Calculated properties

GeO8Ti3 (Cmmm)
functional: optB88-vdW
computed electronic band gap: 1.47 eV